Simulation summary

Formula & Theory & Remark & Result \\
\hline
one iron atom on an unsupported, defect-free monolayer of 1T-PtSe$_2$ & RPBE on r²SCAN+rVV10 geometries & not checked against measurements; may not be converged; a trap on the path costs more to leave & activation energy for penetration of the sheet from the site where it lands 0.13 eV \\
one In atom on free-standing monolayer 1H-MoS2 with a vacancy of one Mo and three of its S neighbours (cut from the upper face) & rev-vdW-DF2 on r²SCAN+rVV10 geometries & not checked against measurements; leaving the opening costs more & E$_a$ for penetration of the sheet from above, from the landing site 0.78 eV; activation energy for passing through the sheet from below, starting from the landing site 0.78 eV \\
isolated Co atom on suspended single-layer h-BN with a V_B defect whose 3 nearest-neighbour atoms are replaced by O & r²SCAN+rVV10 & not checked against measurements; assumes that the spin changes freely & activation energy for penetration of the sheet from the site where it lands 2.05 eV \\
one Ca atom on free-standing monolayer 1H-WS2 with one S vacancy in the upper face & rev-vdW-DF2 on r²SCAN+rVV10 geometries & not checked against measurements; assumes that the spin changes freely & E$_a$ for penetration of the sheet from above, from the landing site 8.40 eV; activation energy for passing through the sheet from below, starting from the landing site 7.13 eV \\
single Y atom on freestanding graphene containing a 21.8° tilt grain boundary composed of 5-7 rings & HSE06+rVV10 on r²SCAN+rVV10 geometries & not checked against measurements & activation energy for penetration of the sheet from the site where it lands 7.21 eV \\
one iridium atom on an unsupported 1T-phase ZrS$_2$ monolayer with one sulfur vacancy on the upper side & RPBE on r²SCAN+rVV10 geometries & not checked against measurements & E$_a$ for penetration of the sheet from above, from the landing site 1.55 eV; activation energy for passing through the sheet from below, starting from the landing site 2.14 eV \\
one In atom on free-standing graphene with a trivacancy & rev-vdW-DF2 on r²SCAN+rVV10 geometries & not checked against measurements; a trap on the path costs more to leave; leaving the opening costs more & activation energy for penetration of the sheet from the site where it lands 0.77 eV \\
free-standing monolayer 1T-PtSe$_2$ with one Pt vacancy and one adsorbed Sb atom & r²SCAN+rVV10 & not checked against measurements; a trap on the path costs more to leave; from below, a trap on the path costs more to leave; the highest hop lies on one face, not in the crossing & E$_a$ for penetration of the sheet from above, from the landing site 0.65 eV; activation energy for passing through the sheet from below, starting from the landing site 2.71 eV \\